First-principles data

DFT-r2SCAN gives In7AlO12 (I4_1/acd) an energy of formation of -2.00 eV per atom. DFT-HSE06 gives KLi2Ba4Fe2H15 (P-3m1) a theoretical band gap of 3.28 eV. DFT-r2SCAN gives TlAgZn2O4 (I-42m) a volume of 14.2 Å³ per atom. DFT-r2SCAN gives ZnAlF5 (C2/c) a shear modulus of 45 GPa and a Young's modulus of 111 GPa. DFT-r2SCAN predicts that Li2BeBCN (P-6m2) has a bulk modulus of 140 GPa. r²SCAN+rVV10 predicts that Cu3VTeS3 (R3m) has a shear modulus of 28 GPa and a Young's modulus of 71 GPa. DFT-r2SCAN predicts that Zr3BeB3N (R3m) has a density of 6.11 g/cm³, an energy above competing phases of 30 meV/atom, a cohesive energy of 6.65 eV/atom and a states at Fermi level of 0.12 per eV per atom. DFT-r2SCAN predicts that PbAs2O6 (P6_3/mcm) has a volume of 12.7 Å³ per atom.